HSE06 ΔSCF on r2SCAN+rVV10 geometries gives a surface Zn atom (bonded to 4 O; 1.2 Å below the adsorbate-free surface's top heavy atom; one of 3 alike) beside the adsorbed product of the step O-H* + InMe2(dmp) → O-InMe(dmp)* + CH4 (dmp = 3-dimethylaminopropyl) on hydroxylated (0001) slab of wurtzite ZnO (bridging OH: 5.6 nm⁻²) (coverage 0.92 per nm²) (remark: its lab check passed, but had no case like this; the slab has an unscreened polarization field; the slab's own field lowers the top's lines by roughly 0.2 eV against the substrate's; the product may have lower forms) a ΔBE(Zn 2p3/2) vs. the substrate peak of 0.69 eV.